formula  symmetry  method  NaScTi2O6–NaScSn2O6 mixing energy (R3 endmembers as reference) [meV atom⁻¹]
Na2Sc2TiSn3O12  R3, no. 146  r²SCAN  2.602